Simulation summary

When Ru(EtCp)2 adsorbed on Ru(0001) precovered with 3.8 CO per nm² (1.59 nm² cell) is calculated with r²SCAN+rVV10//rev-vdW-DF2 (remark: the same calculation in rev-vdW-DF2 missed its lab check on clean surfaces), the adsorption energy E<sub>ads</sub> (negative = bound) is -2.12 eV and the change in adsorption energy relative to the clean surface (positive = weaker binding) is -0.29 eV. When SiH<sub>3</sub>CH<sub>3</sub>* on Mo<sub>3</sub>Si(110) (Si-terminated) with 5.9 I per nm² pre-adsorbed (1.35 nm² cell) is calculated with rev-vdW-DF2 (remark: this method missed its lab check on clean surfaces), the adsorption energy E<sub>ads</sub> (negative = bound) is -0.22 eV.